Calculated properties

Task: estimate the r²SCAN+rVV10 result for InMe2(OiPr) adsorbed on α-cristobalite SiO2(101) with 4.9 single silanols per nm² (adsorbed without dissociation, 0.61/nm²) (remark: at best metastable, as a reacted form is lower in r2SCAN+rVV10).
Answer: deformation energy of the surface 0.64 eV, deformation energy of the adsorbate 0.33 eV, interaction energy of the deformed adsorbate and surface -2.68 eV and nonlocal dispersion term of the adsorption energy -0.40 eV

Task: estimate the TASK on r²SCAN geometries result for heavily W-doped In2O3 (Ia-3) with 3.12% substitution on the In sublattice (9.5×10²⁰ cm⁻³) (neutral dopants periodically arranged on sites of symmetry 2 with 6-fold oxygen coordination, undoped lattice constants from r2SCAN, SOC omitted) (remark: not checked against measurements; another form is close in energy, and other methods may prefer it; one dopant per cell can't show mixed charge states).
Answer: number of free electrons per dopant 1

Task: estimate the r²SCAN-D4//ωB97X-D3(BJ) result for the reaction Rh(CO)(PF3)(g) → Rh(PF3)(g) + CO(g) (remark: not checked against measurements).
Answer: bond dissociation energy at 0 K 1.92 eV

Task: estimate the ωB97M-V//ωB97X-D3(BJ) result for the gas-phase dissociative electron attachment e⁻ + Ga(allyl)2 → Ga(allyl) + allyl⁻ (remark: not checked against measurements).
Answer: thermochemical threshold energy at 0 K 0.07 eV

Q: What does transition-state theory on rev-vdW-DF2//r²SCAN+rVV10 give for the reaction MoCl5 → MoCl4* + Cl* at a full inhibitor layer of ethanethiol (bound by EtSH → C2H5S* + ½ H2; 5.9 per nm²), less one molecule per cell, on bare Mo(110) (1.54 nm² cell, gas at 10 Pa) (remark: not checked against measurements; an unconfirmed saddle; the inhibitors move aside, over an unknown barrier; the product can fall back, so it assumes a further step that takes 1 s; with estimated vibrations)?
A: The log10 of the net rate per site in s⁻¹, ignoring competing reactions (250 °C) is 0.9, the log10 of the net rate per site in s⁻¹, ignoring competing reactions (400 °C) is 0.7 and the log10 of the net rate per site in s⁻¹, ignoring competing reactions (550 °C) is 0.5.

Q: What does detailed balance with unit sticking on RPBE//rev-vdW-DF2 give for Cu(hfac)(cod) adsorbed on Al-terminated θ-CuAl2(001) (cod: 1,5-cyclooctadiene, hfac: hexafluoroacetylacetonate) (remark: the same calculation in rev-vdW-DF2 missed its lab check on binding energies; a bond is so stretched that an adsorbate may be little more than its pieces; some starts fell apart, so it may be short-lived)?
A: The log10 of the desorption rate constant in s⁻¹ (200 °C) is 11.3, the log10 of the desorption rate constant in s⁻¹ (300 °C) is 12.7 and the log10 of the desorption rate constant in s⁻¹ (400 °C) is 13.6.

Q: What does PBEsol on rescaled r²SCAN geometries give for a free-standing [111] nanowire (d = 1.49 nm) of cubic AlNi in Pm-3m, #221 (74 atoms per unit cell, composition Al37Ni37) (remark: not checked against measurements)?
A: The excess energy over the bulk crystal (0 K) is 0.400 eV/atom and the excess energy per nominal surface area (0 K) is 2.04 J/m².

Task: estimate the GGA-PBEsol result for a single Mo adatom on Rh(111).
Answer: distance to the nearest Rh atom (at the easiest hop's saddle) 2.22 Å, height above the clean surface's outermost atom (at the easiest hop's saddle) 1.66 Å, Bader charge (at the easiest hop's saddle) 0.69 e and magnitude of its Hirshfeld spin moment (at the easiest hop's saddle) 0.00 μB

Q: What does r²SCAN give for an O atom (bonded to 3 In; 2.93 Å from the defect) at interstitial H (charge +1; as a hydroxyl; nearest metals In at 2.6 Å, In at 2.6 Å, In at 2.9 Å, In at 3.0 Å and In at 3.2 Å) in amorphous form of In2O3 (remark: such values missed their lab check; a learned potential made the glass)?
A: The quadrupole coupling C_Q of ¹⁷O is 4.90 MHz and the field-gradient asymmetry η is 0.42.

Q: What does PBE0-D3(BJ) give for gaseous HfCl3(NEt2)?
A: The dipole moment is 3.71 D, the HOMO energy is -7.25 eV, the calculated HOMO-LUMO gap is 5.91 eV, the zero-point energy is 373.5 kJ/mol, the standard entropy at 298 K is 504 J/(mol K) and the harmonic wavenumber of the strongest infrared band is 3134 cm-1.

Q: What does r²SCAN give for cubic AsGa in F-43m, #216 (relaxed [100] tensile loading at a fixed hydrostatic pressure of 4 GPa, with the pressurized crystal as the stress and strain reference)?
A: The transverse strain (along [010], at 30% tensile strain) is -6.6 % and the transverse strain (along [010], at 32.5% tensile strain) is -7.4 %.

Task: estimate the transition-state theory on optB88-vdW//r²SCAN+rVV10 result for the reaction O-H* + MoOF4 → O-MoOF3* + HF at a full inhibitor layer of (dimethylamino)trimethylsilane (bound by SiMe3(NMe2) + H* → SiC3H9* + C2H7N; 2.7 per nm²) on amorphous Al2O3 with 7.2 OH per nm² (1.11 nm² cell, gas at 10 Pa) (remark: not checked against measurements; one patch of a glass that a learned potential made; the slab has a lower form; with estimated vibrations).
Answer: Arrhenius activation energy of the reaction from the adsorbed state (400 °C) 0.91 eV, log10 of the rate constant of the reaction from the adsorbed state in s⁻¹ (400 °C) 6.5, log10 of the reverse rate constant in s⁻¹ (400 °C) 9.0, Arrhenius activation energy of desorption of the gaseous product (400 °C) 0.24 eV, log10 of the rate constant of desorption of the gaseous product in s⁻¹ (400 °C) 12.4 and log10 of the reaction probability per collision (400 °C) -5.5

Q: What does GGA-PBEsol give for a Ta_Ge center in zinc-blende GeSi (ordered cell, defect charge -1, 2S = 2) (remark: from a small supercell, whose images affect the defect strongly)?
A: The on-site force constant of Ta (in any direction) is 15.3 eV/Å².

Task: estimate the optB88-vdW//rev-vdW-DF2 result for an adlayer of atomic Cl on Si-terminated TaSi2(10-12) (1.53 nm² cell) (remark: not checked against measurements; the surface itself rearranges; may be far too high, as forms that rebuild the surface were set aside).
Answer: mean formation energy per adsorbate (10.5 per nm², against Cl2(g)) -1.86 eV

Q: What does r²SCAN give for the nonpolar orthorhombic Pbcn polymorph of HfO2 at an Bi cation fraction of 6.25% and a compensating O-vacancy site fraction of 1.56% (zero pressure, one Hf30Bi2O63 SQS) (remark: not checked against measurements)?
A: The energy relative to the polar Pca21 phase is 24.4 meV per formula unit.

Task: estimate the CCSD(T)//PBE0-D3(BJ) result for the gas-phase reaction TiEt(NMe2)3 → TiH(NMe2)3 + C2H4 (remark: not checked against measurements).
Answer: activation enthalpy at 298 K (one step) 153.8 kJ/mol